DFT results

PBEsol run on Co2Al2Si (space group #164) finished: volume per atom = 12.6 Å³ per atom
r2SCAN run on Lu2SSe2 (space group #71), under uniaxial strain of +2% in the [001] direction, other dimensions fixed finished: m_e* = 0.40 mₑ